{"formula": "monoclinic MoCrSi2", "sg": "No. 4", "case": "(001) face, 14.1 Å thick film", "xc": "PBEsol", "surface energy per unit area [J m⁻²]": 2.50}
{"formula": "NiFe", "sg": "Cccm", "case": "(001) surface, 8.7 Å film", "xc": "RPBE", "remark": "doubtful: it includes the strain energy of another functional's geometry", "surface energy per unit area [J m⁻²]": 2.37}
{"formula": "stishovite (SiO2)", "sg": "No. 136", "case": "(100) face, 8.5 Å thick film", "xc": "PET-OMat-S (machine-learned potential)", "surface energy per unit area [J m⁻²]": 1.00, "experiment": "SiO2 (amorphous): mean surface energy 0.27 J/m² (surface enthalpy)"}
{"formula": "sinoite (Si2N2O)", "case": "(010) face, 5.5 Å thick film", "xc": "PBEsol", "surface energy per unit area [J m⁻²]": 2.16}
{"formula": "rhombohedral Ga3In2Sb5", "sg": "No. 160", "case": "(11-20) face, 4.4 Å thick film", "xc": "PBEsol", "surface energy per unit area [J m⁻²]": 0.40}
{"formula": "cubic Mg2ZnPd", "sg": "No. 225", "case": "(110) face, 11.4 Å thick film", "xc": "MACE-MPA-0 (machine-learned potential)", "surface energy per unit area [J m⁻²]": 0.85}
{"formula": "tetragonal MgWO4", "sg": "No. 141", "case": "(110) face, 9.5 Å thick film", "xc": "LDA", "remark": "doubtful: it includes the strain energy of another functional's geometry", "surface energy per unit area [J m⁻²]": 0.74}
{"formula": "chalcopyrite CuInS2", "case": "(110) face, 7.8 Å thick film", "xc": "SCAN", "remark": "doubtful: it includes the strain energy of another functional's geometry", "surface energy per unit area [J m⁻²]": 0.53}
{"formula": "monoclinic IrCoGeSi", "sg": "No. 4", "case": "(001) face, 4.7 Å thick film", "xc": "PBEsol", "surface energy per unit area [J m⁻²]": 1.45}
{"formula": "CSi3", "sg": "P3m1", "case": "(11-20) surface, 8.4 Å film", "xc": "Tersoff (force field)", "surface energy per unit area [J m⁻²]": 0.83}
{"formula": "tetragonal ZrCuSiAs", "sg": "No. 129", "case": "(100) face, 3.6 Å thick film", "xc": "PET-OMAD-S (machine-learned potential)", "surface energy per unit area [J m⁻²]": 1.52}
{"formula": "tetragonal CdIn2Se4", "sg": "No. 121", "case": "(101) face, 5.2 Å thick film", "xc": "PBE", "remark": "doubtful: it includes the strain energy of another functional's geometry", "surface energy per unit area [J m⁻²]": 0.36}
{"formula": "rhombohedral FePt2Ni4", "sg": "No. 166", "case": "(11-20) face, 4.0 Å thick film", "xc": "EAM (force field)", "surface energy per unit area [J m⁻²]": 2.47}
{"formula": "wurtzite AlN", "sg": "No. 186", "case": "(10-10) face, 13.5 Å thick film", "xc": "vdW-DF-cx", "remark": "doubtful: it includes the strain energy of another functional's geometry", "surface energy per unit area [J m⁻²]": 2.74}
{"formula": "B3 TiC", "case": "(110) face, 10.0 Å thick film", "xc": "SevenNet-l3i5 (machine-learned potential)", "surface energy per unit area [J m⁻²]": 1.75, "experiment": "TiC (Fm-3m): mean surface energy 1.19 J/m² (face)"}
{"formula": "trigonal BeZn2S2Se", "sg": "No. 156", "case": "(11-20) face, 3.7 Å thick film", "xc": "PET-OMat-S (machine-learned potential)", "surface energy per unit area [J m⁻²]": 0.21}
{"formula": "η-AuSn4", "sg": "No. 68", "case": "(001) face, 9.8 Å thick film", "xc": "PET-OMat-S (machine-learned potential)", "surface energy per unit area [J m⁻²]": 0.41}
{"formula": "SrPtAs", "sg": "P63/mmc", "case": "(11-20) surface, 6.5 Å film", "xc": "PET-OMAD-S (machine-learned potential)", "surface energy per unit area [J m⁻²]": 0.97}
{"formula": "TiCrC2", "sg": "R-3m", "case": "(10-10) surface, 5.1 Å film", "xc": "PBE", "remark": "doubtful", "surface energy per unit area [J m⁻²]": 2.97}
{"formula": "TaGeSi", "sg": "Fdd2", "case": "(010) surface, 8.7 Å film", "xc": "PBE", "remark": "doubtful: it includes the strain energy of another functional's geometry", "surface energy per unit area [J m⁻²]": 1.79}
{"formula": "orthorhombic TiSi", "sg": "No. 65", "case": "(010) face, 16.4 Å thick film", "xc": "PBEsol", "surface energy per unit area [J m⁻²]": 1.40}
{"formula": "gamma-TeO2", "case": "(010) face, 7.7 Å thick film", "xc": "PBE", "surface energy per unit area [J m⁻²]": 0.27}
{"formula": "rhombohedral FeNiAs4", "sg": "No. 166", "case": "(11-20) face, 4.1 Å thick film", "xc": "PET-OMat-S (machine-learned potential)", "surface energy per unit area [J m⁻²]": 0.50}
{"formula": "InBi", "sg": "F-43m", "case": "(110) surface, 19.3 Å film", "xc": "PBE", "surface energy per unit area [J m⁻²]": 0.26}